First-principles data

rock-salt SrS in Fm-3m | AM05 | calculated min. direct gap: 2.87 eV [measured: smallest direct gap = 4.83 eV (NaCl structure, 2 K, at X)]
Laves phase Bi$_{2}$Cs in #227 | r²SCAN+D3 | lattice parameter a: 9.698 angstrom [measured: a = 9.76 Å (C15 Cu2Mg type)]